Simulation summary

SevenNet-0 (machine-learned potential) gives Ba3Lu4O9 in R32 (+2% biaxial strain in the (0001) plane) an energy relative to the unstrained cell of 9.947 meV/atom and a mean in-plane stress, positive in tension of 4.751 GPa.
optB86b-vdW gives Sc<sub>4</sub>SbS<sub>4</sub> in I4/m a formation energy of -1.8 eV/atom.
HSE06+BSE gives Mg5ZnO6 in P4/mmm a refractive index at 589 nm with excitons of 1.863.
r2SCAN+SOC gives SrAgSi in P6<sub>3</sub>/mmc a volume of 25 Å³/atom.
r2SCAN meta-GGA predicts that Ba<sub>2</sub>ScO<sub>3</sub>F in P4/nmm (-2.4% uniaxial strain along [001], other dimensions held) has an energy relative to the unstrained cell of 4.406 meV/atom and a uniaxial stress, positive in tension of -3.677 GPa.
PBEsol+D3(BJ) predicts that BeHg<sub>3</sub>Te<sub>4</sub> in P-4m2 has an elastic constant C44 of 22.83 GPa, a Poisson's ratio (Hill average) of 0.354, a longitudinal speed of sound in a polycrystal of 3.056 km/s, a transverse speed of sound in a polycrystal of 1.452 km/s and an elastic Debye temperature of 156.6 K.
r2SCAN meta-GGA gives TaHfMoRh in P4mm a volume of 17 Å³/atom.
DFT-LDA gives In<sub>4</sub>Al<sub>2</sub>AsP<sub>5</sub> in P3m1 a hole mass (harmonic mean over directions) of 0.179 m_e.
r2SCAN meta-GGA gives L12 Ni<sub>3</sub>Fe (-3% uniaxial strain along [110]) a net magnetic moment of 1.3 μB/atom. In the lab, unstrained Ni3Fe (Cu3Au type, Pm-3m) shows a saturation moment per atom of 1.2 μB (0 K, ordered state).
r2SCAN meta-GGA gives ScVO<sub>4</sub> in P2/c (-2.4% uniaxial strain along [010], other dimensions held) an energy relative to the unstrained cell of 3.648 meV/atom and a uniaxial stress, positive in tension of -5.024 GPa.
r2SCAN+D3(BJ)-ATM predicts that BaCaLaNbO<sub>6</sub> in I-4 has a formation energy of -3.3 eV/atom.
GGA-PBEsol predicts that Mn<sub>5</sub>Pt in Cmmm (remark: doubtful) has a bulk modulus of 182 GPa.